Computed values

HSE06 hybrid DFT predicts that LaVO4(001) surface in I4_1/a (8.9 Å slab) has a γ_surf of 0.61 J/m². GGA-PBEsol gives ordered Ba0.5Sr1.5SnO4 in Cm a volume of 15.2 A^3/atom. GGA-PBEsol predicts that a neutral Fe-on-Sc antisite in ScFe2SnO6 in R3 (40-atom cell) has a DOS near E_F (about ±0.4 eV) of 0.622 states/eV per atom, a spin polarization near the Fermi level of -2.07 %, a cell spin magnetic moment of 3.498 Bohr magnetons and a largest atomic spin magnetic moment of 3.559 Bohr magnetons. r2SCAN+D4 predicts that Ag substituting for Cu (AgCu) (site 2 of 2) in BaCu3O4 in Cmmm (1 of 12 replaced) has a cell spin magnetic moment of 4 Bohr magnetons and a largest atomic spin magnetic moment of 0.575 Bohr magnetons.